{"formula": "orthorhombic Pb3ZrTi2O9", "sg": "Pmm2", "xc": "r2SCAN meta-GGA", "lattice constant a [Å]": 3.978, "lattice constant b [Å]": 11.83, "lattice constant c [Å]": 4.324, "density [g/cm³]": 7.774, "mean distance to the nearest neighbour [Å]": 2.024, "shortest distance from Ti to its first shell of neighbours [Å]": 1.761}
{"formula": "trigonal SnPb2CGe2", "sg": "P3m1", "xc": "rev-vdW-DF2", "density [g/cm³]": 7.504, "mean distance to the nearest neighbour [Å]": 2.543, "lattice constant a [Å]": 3.647, "lattice constant c [Å]": 13.26, "mean distance from the Pb site to its first shell of neighbours [Å]": 2.827}
{"formula": "Ti2Mo2VN5", "sg": "I4mm", "xc": "RPBE", "calculated band gap [eV]": 0.00}
{"formula": "MgO", "xc": "DFT-LDA", "remark": "doubtful: it includes the strain energy of another functional's geometry", "energy relative to the wurtzite structure [meV/atom]": -140.4}